Computed values

We ran GGA-PBEsol on Nb2CrMn3Ir6 [C2/m] (remark: doubtful) and found that its average distance from the Ir site to the atoms in its nearest-neighbour shell is 2.803 Å.

We ran r²SCAN on Y2Ir6Al [C2/m] and found that its average distance from the Ir site to the atoms in its nearest-neighbour shell is 2.790 Å.

When Ag3Rh3Ir6Al4 [Cm] is calculated with GGA-PBEsol, the average distance from the Ir site to the atoms in its nearest-neighbour shell is 2.751 Å.